Calculated properties

Ba6AgZn2 [Immm] by r²SCAN -> states at the Fermi level 0.69 per eV per atom
Y3Ni2PdIn3 [P-62m] by r²SCAN -> states at the Fermi level 0.80 per eV per atom
NbVAl [Pnma] by r²SCAN -> states at the Fermi level 0.82 per eV per atom
MnCr2AsO8 [Cmmm] by r2SCAN+U -> states at the Fermi level 0.18 per eV per atom
EuMoO4 [I4_1/a] by r²SCAN -> states at the Fermi level 0.23 per eV per atom
YNiRhSn [F-43m] by r²SCAN -> states at the Fermi level 0.51 per eV per atom
Sc3Fe [Cmcm] by r²SCAN -> states at the Fermi level 0.74 per eV per atom
Sc2Ni4Zn3 [Cmce] by r²SCAN -> states at the Fermi level 0.52 per eV per atom
CaPt3AuB [P6/mmm] by r²SCAN -> states at the Fermi level 0.25 per eV per atom
Cu7Ag [P4/mmm] by r²SCAN -> states at the Fermi level 0.31 per eV per atom
CaAgSn2Te4 [P2/m] by r2SCAN+rVV10 -> states at the Fermi level 0.24 per eV per atom
HfTi5 [Immm] by r²SCAN -> states at the Fermi level 0.64 per eV per atom
Ag2Au [C2/m] by r²SCAN -> states at the Fermi level 0.26 per eV per atom
orthorhombic perovskite TmNiO3 by r2SCAN+U -> states at the Fermi level 0.13 per eV per atom
Hf4Co2In3Ga2 [P2/m] by r²SCAN -> states at the Fermi level 0.32 per eV per atom
Y2Pt4ZnGe3 [P-4m2] by r²SCAN -> states at the Fermi level 0.45 per eV per atom